First-principles data

With ωB97M-V//ωB97X-D3(BJ), we obtain for gaseous VEt3(OH)⁻ (anion of: triethyl(hydroxo)vanadium) a spin multiplicity of the lowest electronic state of 3.
Calculations on gaseous Cr(C6H6)(CO)3⁻ (anion of: (benzene)tricarbonylchromium) with ωB97M-V//ωB97X-D3(BJ) (remark: the ion is at best metastable) yield a spin multiplicity of the lowest electronic state of 2.